interstitial H in amorphous InGaZnO4 (cooled at 270 K/ps), charge +1, as a hydroxyl whose O is bonded to Ga at 1.93 Å, In at 2.35 Å, with the next O 2.48 Å from H by DFT-r2SCAN (remark: a learned potential made the glass; this method's wavenumbers just missed their lab check) → O-H stretching vibration wavenumber without anharmonic correction 3591 1/cm, bond length d(O-H) 0.975 Å, Bader charge of H 0.58 e